{"compound": "AlEt3 adsorbed on Si0.5Ge0.5(100)-(2×1), with one H on each dimer atom", "system": "intact molecule, surface coverage 0.82 nm^-2", "method": "RPBE-D3//r2SCAN+rVV10", "remark": "not checked against measurements; one random arrangement of the alloy; counts from the monomer, though the vapour can be largely dimers; at best metastable, as a reacted form is lower in r2SCAN+rVV10", "adsorption energy E_ads (negative = exothermic) [eV]": -0.66}
{"compound": "SiH3Cl on an otherwise clean W(110) surface", "system": "intact molecule, surface coverage 0.88 nm^-2", "method": "RPBE", "remark": "the same calculation in r2SCAN+rVV10 missed its lab check; at best metastable, as a reacted form is lower in r2SCAN+rVV10", "adsorption energy E_ads (negative = exothermic) [eV]": -2.15}
{"compound": "butanal adsorbed on bare α-MoO3(010)", "system": "intact molecule, surface coverage 0.77 nm^-2", "method": "rev-vdW-DF2//r2SCAN+rVV10", "adsorption energy E_ads (negative = exothermic) [eV]": -0.38}
{"compound": "AlH(CH3)I on Al-terminated Al3Ta(110)", "method": "rev-vdW-DF2", "remark": "this method missed its lab check", "E_ads (negative if bound) [eV]": -2.13, "formation energy referenced to solid Al and gas-phase CH4, HI and H2 [eV]": -2.03}
{"compound": "SiMe3Cl adsorbed on bare monoclinic HfO2(-111)", "system": "intact molecule, surface coverage 0.76 nm^-2", "method": "ωB97M-V//r2SCAN+rVV10", "remark": "not checked against measurements; at best metastable, as a reacted form is lower in r2SCAN+rVV10", "adsorption energy E_ads (negative = exothermic) [eV]": -0.92}
{"compound": "SF4 on a β-Si3N4(0001) substrate with NH2 and NH areal densities of 6.0 and 6.0 nm⁻², respectively", "system": "intact molecule, surface coverage 0.67 nm^-2", "method": "HSE06-D3//r2SCAN+rVV10", "remark": "not checked against measurements", "adsorption energy E_ads (negative = exothermic) [eV]": -0.54}
{"compound": "Mo(C6H6)2 on an otherwise clean Co(0001) surface", "system": "intact molecule, surface coverage 1.19 nm^-2", "method": "r2SCAN+rVV10", "remark": "this method missed its lab check; partly dissociated, with a bond stretched by over 18%", "adsorption energy E_ads (negative = exothermic) [eV]": -1.70}
{"compound": "BH3 on Cl-precovered Ru(0001) (5.9 Cl/nm²)", "system": "supercell area of 1.02 nm²", "method": "r2SCAN+rVV10//rev-vdW-DF2", "remark": "the same calculation in rev-vdW-DF2 missed its lab check on clean surfaces", "E_ads (negative if bound) [eV]": -2.40, "change in adsorption energy relative to the clean surface (positive = weaker binding) [eV]": 0.94}
{"compound": "Si(OEt)4 adsorbed on Ge(100)-(2×1), with one H on each dimer atom", "system": "coverage 0.78 per nm², intact", "method": "RPBE-D3//r2SCAN+rVV10", "remark": "not checked against measurements", "adsorption energy E_ads (negative = exothermic) [eV]": -0.56}
{"compound": "atomic Cl adsorbed on bare InP(110)", "system": "coverage 0.68 per nm²", "method": "RPBE-D3//r2SCAN+rVV10", "remark": "the same calculation in r2SCAN+rVV10 missed its lab check", "adsorption energy E_ads (negative = exothermic) [eV]": -2.31, "energy of adsorption from half an isolated Cl2 molecule [eV]": -1.01}
{"compound": "TiF4 on unpassivated C54-TiSi2(001)", "system": "intact molecule, surface coverage 0.64 nm^-2", "method": "r2SCAN+rVV10", "remark": "not checked against measurements; the thin slab distorts; the surface is metastable, as it has a lower form", "adsorption energy E_ads (negative = exothermic) [eV]": -2.75}
{"compound": "hexafluoroacetylacetone (enol) adsorbed on bare Cu(111)", "system": "intact molecule, surface coverage 1.14 nm^-2", "method": "vdW-DF2", "remark": "the same calculation in r2SCAN+rVV10 missed its lab check", "adsorption energy E_ads (negative = exothermic) [eV]": 0.28}
{"compound": "O2/a-SiO2 (2.1 OSiMe3 nm⁻², 2.1 OH nm⁻²)", "system": "intact molecule, surface coverage 0.69 nm^-2", "method": "rev-vdW-DF2//r2SCAN+rVV10", "remark": "not checked against measurements; one small patch, and a learned potential made the glass; the surface is metastable, as it has a lower form; at best metastable, as a reacted form is lower in r2SCAN+rVV10", "adsorption energy E_ads (negative = exothermic) [eV]": -0.16}
{"compound": "acetylacetone (enol) adsorbed on bare monoclinic ZrO2(-111)", "system": "intact molecule, surface coverage 0.75 nm^-2", "method": "ωB97M-V//r2SCAN+rVV10", "remark": "at best metastable, as a reacted form is lower in r2SCAN+rVV10", "adsorption energy E_ads (negative = exothermic) [eV]": -2.01}
{"compound": "H2 adsorbed on Mo(110) precovered with 8.0 O per nm²", "system": "1.12 nm² cell", "method": "optB88-vdW//rev-vdW-DF2", "remark": "the same calculation in rev-vdW-DF2 missed its lab check on clean surfaces", "E_ads (negative if bound) [eV]": -0.09}
{"compound": "CO2 on an isolated h-BN monolayer (no support)", "system": "intact molecule, surface coverage 0.74 nm^-2", "method": "HSE06-D3//r2SCAN+rVV10", "remark": "not checked against measurements", "adsorption energy E_ads (negative = exothermic) [eV]": -0.16}
{"compound": "pyrrole adsorbed on TiN(111), with a full layer of O in the places of the next N", "system": "coverage 1.08 per nm², intact", "method": "rev-vdW-DF2", "remark": "not checked against measurements; an idealized termination; a bond of the surface opens", "adsorption energy E_ads (negative = exothermic) [eV]": -0.49}
{"compound": "AlEt3 adsorbed on Si(110), with one H on each top Si atom", "system": "coverage 0.80 per nm², intact", "method": "RPBE-D3//r2SCAN+rVV10", "remark": "not checked against measurements; counts from the monomer, though the vapour can be largely dimers", "adsorption energy E_ads (negative = exothermic) [eV]": -0.57}
{"compound": "AlMe3 adsorbed on bare Cu2O(111)", "system": "coverage 0.81 per nm², intact", "method": "r2SCAN+rVV10", "remark": "not checked against measurements; counts from the monomer, though the vapour can be largely dimers; at best metastable, as a reacted form is lower in r2SCAN+rVV10", "adsorption energy E_ads (negative = exothermic) [eV]": -2.42}
{"compound": "MeNH2 adsorbed on bare α-Al2O3(0001)", "system": "coverage 0.73 per nm², intact", "method": "r2SCAN+rVV10", "adsorption energy E_ads (negative = exothermic) [eV]": -2.05}
{"compound": "SiO on the Si-terminated tetragonal MoSi2(112) surface at an initial O coverage of 14.5 atoms/nm²", "system": "supercell area of 1.24 nm²", "method": "rev-vdW-DF2", "remark": "this method missed its lab check on clean surfaces; the surface itself rearranges; the layer rearranges into a higher form than its reference, and a lower one may exist; the layer has a lower arrangement that the search missed; may include a further rebuilding of the surface", "E_ads (negative if bound) [eV]": -1.32, "change in adsorption energy relative to the clean surface (positive = weaker binding) [eV]": 1.13}
{"compound": "CH3NH2 adsorbed on Ni/Si-terminated NiSi(111)", "method": "RPBE//rev-vdW-DF2", "remark": "the same calculation in rev-vdW-DF2 missed its lab check", "E_ads (negative if bound) [eV]": -0.86, "reaction energy to form it from the gases CH4, NH3 and H2 [eV]": 0.30}
{"compound": "Rh(211) with adsorbed C2H2", "method": "RPBE//rev-vdW-DF2", "remark": "the same calculation in rev-vdW-DF2 missed its lab check", "E_ads (negative if bound) [eV]": -2.25, "formation energy relative to CH4(g) and H2(g) [eV]": 2.29}
{"compound": "Si2H6 adsorbed on Si-terminated TaSi2(10-12) precovered with 6.5 I per nm²", "system": "supercell area of 1.53 nm²", "method": "RPBE//rev-vdW-DF2", "remark": "the same calculation in rev-vdW-DF2 missed its lab check on clean surfaces; the surface itself rearranges; an adsorbed state may be short-lived; the search may have missed a lower arrangement of the layer", "E_ads (negative if bound) [eV]": 0.15}